Q: What does r2SCAN meta-GGA give for the (310) surface of Ge₃N₄ (trigermanium tetranitride) (I4̄3d, No. 220) (terminated by Ge over 2 Ge, from the bulk band edges)?
A: The ionization potential is 5.76 eV.

Q: What does HSE06 hybrid DFT give for the (101) surface of RbNa₂NiO₂ (I4/mmm, No. 139) (terminated by half a layer of Rb over Na, from the bulk band edges) (remark: The ionisation energy lies outside the usual range, so it may be wrong)?
A: The electron affinity (EA) is -0.97 eV.

Task: estimate the r2SCAN meta-GGA result for the (100) surface of Y₄Mg₃Ru₂ (P2/m, No. 10) (terminated by Mg over Y).
Answer: E_vac − EF 2.87 eV

Q: What does PBE0 give for the (Ca_Al + V_O) complex in α-aluminum(III) oxide?
A: The E_bind (isolated defects minus complex) for Ca_Al⁰ + V_O²⁺ ⇌ (Ca_Al-V_O)²⁺ is 1.60 eV, the E_bind (isolated defects minus complex) for Ca_Al⁻ + V_O²⁺ ⇌ (Ca_Al-V_O)⁺ is 2.20 eV, the E_bind (isolated defects minus complex) for Ca_Al⁻ + V_O⁺ ⇌ (Ca_Al-V_O)⁰ is 1.64 eV and the E_bind (isolated defects minus complex) for Ca_Al⁻ + V_O⁰ ⇌ (Ca_Al-V_O)⁻ is 0.74 eV.